DFT results

HfCuAsSe (P3m1, #156) was studied in r2SCAN, where its formation energy equals -0.89 eV per atom.
Within r2SCAN+rVV10, Ni2Ir2S5 (P6_3/mmc, #194) is found to have a formation energy of -0.34 eV per atom.
TiV2O4 (P2/m, #10) was studied in r2SCAN+U, where its formation energy equals -2.60 eV per atom.
Within r2SCAN, K2Na3B3 (P-4m2, #115) is found to have a formation energy of -0.01 eV per atom.
AgAu(OH)2 (P-1, #2) was studied in r2SCAN+rVV10, where its formation energy equals -0.53 eV per atom.
Within r2SCAN, Sc2RhO5 (C2/c, #15) is found to have a formation energy of -2.67 eV per atom.
Within r2SCAN, Mn3FeGe3 (C2/m, #12) is found to have a formation energy of -0.09 eV per atom.
Within r2SCAN, ordered Mg0.25Zn0.75O (Pm-3m, #221) is found to have a formation energy of -1.90 eV per atom.
Within r2SCAN, BaGe2NbN5 (P2_1/c, #14) is found to have a formation energy of -0.71 eV per atom.
TiTa2AgZnSn2Ge (P4) was studied in r2SCAN, where its formation energy equals -0.15 eV per atom.
Within r2SCAN+U, iron antimonate (FeSbO4) (Pnc2, #30) is found to have a formation energy of -1.68 eV per atom.
CoThCl6 (C2/c, #15) was studied in r2SCAN+U, where its formation energy equals -1.96 eV per atom.